DFT results

crystal  space group  case  functional  result
NiSnO3  R3c  (11-20) surface, ending in O over 2 O, from the bulk band edges  r2SCAN+U  electron affinity (EA) 5.57 eV
Ba3TiS5  I4/mcm  (101) surface plane, top layer a half-occupied layer of S, then Ba  r2SCAN+rVV10  filled surface-state level above Ev 0.40 eV; mean in-plane tensile surface stress 0.4 N/m